First-principles data

Q: What does HSE06 give for an In vacancy near the interface of pseudomorphic In0.5Ga0.5As on InP(001) (8.1 Å into the In0.5Ga0.5As from interface 1, at a site bonded to 4 As) (remark: one site in one model; the defect moves or rebonds away from this site; this method missed its lab check)?
A: The 69Ga isotropic hyperfine interaction at the main spin-bearing atom, charge state 0 is 810.3 MHz.

Q: What does HSE06 give for a V_N–H complex near the HfO₂/GaN(0001) interface (1.5 Å deep in GaN, interface 1, Ga-face (0001) GaN/HfO₂) (remark: one site in one model; the passivant doesn't stay bonded at the defect; its depth differs with its charge; this method missed its lab check)?
A: The 69Ga isotropic hyperfine interaction at the main spin-bearing atom, charge state +3 is 1436.2 MHz.

Task: estimate the HSE06 result for an N vacancy with added OH near the interface of Si3N4 on the polar faces of GaN (1.4 Å deep in GaN, interface 1, Ga-face (0001) GaN/Si₃N₄) (remark: one site in one model; the passivant doesn't stay bonded at the defect; this method missed its lab check).
Answer: 69Ga isotropic hyperfine interaction at the main spin-bearing atom, charge state +1 1606.4 MHz

Task: estimate the HSE06 result for interstitial H at the interfaces of SiO₂ on both polar surfaces of Al₀.₂₅Ga₀.₇₅N (2.4 Å into the amorphous SiO2 from interface 1, the metal face, (0001), of Al0.25Ga0.75N against SiO2, bonded to 1 O at charge +1, bonded to 1 Al + 1 Si at charge -1) (remark: one site in one model; the H stays a proton, with its electrons on the stack's own atoms; this method missed its lab check).
Answer: 69Ga isotropic hyperfine interaction at the main spin-bearing atom, charge state 0 4079.1 MHz